Calculated properties

- K2MgH4 (I4/mmm): G0W0 from r²SCAN, before the exciton calculated G0W0 band gap without excitonic effects 6.06 eV
- SnTe2S8O18F6 (No. 2): G0W0 from r²SCAN, before the exciton calculated G0W0 band gap without excitonic effects 3.90 eV
- C12H9BNF5 (No. 1): G0W0 from r²SCAN, before the exciton calculated G0W0 band gap without excitonic effects 4.24 eV
- cubic pyrochlore calcium pyrotantalate: G0W0 from r²SCAN, before the exciton calculated G0W0 band gap without excitonic effects 4.62 eV
- HgSi2O5 (P-1): G0W0 from r²SCAN, before the exciton calculated G0W0 band gap without excitonic effects 6.82 eV